With PBEsol+DMFT, we obtain for CoPt intermetallic in P-3m1 (+0.5% biaxial strain in the (0001) plane) a maximum long-time d-shell magnetic moment in the paramagnetic phase of 1.230 μB, a largest instantaneous d-electron local moment of 1.776 μB and a quasiparticle mass renormalization of 2.647.